First-principles data

hybrid DFT (HSE06) gives Mg2HfO4 [Fd-3m, cubic] (at 4 GPa) a theoretical band gap of 6.21 eV.
hybrid DFT (HSE06) gives Sr2Ga2Al [Immm, orthorhombic] a theoretical band gap of 0.00 eV.
HSE12 gives MoCuAl4 [R-3m, rhombohedral] a theoretical band gap of 0.00 eV.
MN15-L gives VTi3C2N2 [P4/mmm, tetragonal] a theoretical band gap of 0.00 eV.